Computed values

## Na<sub>3</sub>IF<sub>2</sub> in P-3m1
HSE06 results
min. optical phonon freq. at Γ (imag. as negative): 63.82 cm⁻¹